Simulation summary

When interstitial hydrogen near the Si(001)/SiO₂ interface (model 2) (d = 0.1 Å into Si from interface 1, 2-fold Si coordination for q = +1, 1-fold for q = -1) is calculated with TASK (remark: one site in one model; shallow levels aren't counted; includes a wider rearrangement of the stack; its rebonding leaves an atom further out short of a bond; its depth differs with its charge), the stable charge with the Fermi level at the VBM of Si is 1 e and the stable charge with the Fermi level at the CBM of Si is -1 e.